Formula	Case	Functional	Remark	Bader charge of the attacked Si [e]	Bader charge of the leaving N [e]
amorphous SiOCN containing 11 atomic percent hydrogen (modeled as Si40O40N18C10H14)	reaction Si-N + H2S → Si-SH + H-N of one molecule with one Si-N bond, at one 1.74 Å bond picked for a low transition state, with the attacked Si bonded to 1 O, 1 N and 2 C, and the leaving N to 1 H and 2 Si at angles of 113° and 121° to the bond, before the molecule comes	r²SCAN+rVV10	the glass is a bond-switching model	2.99	-1.98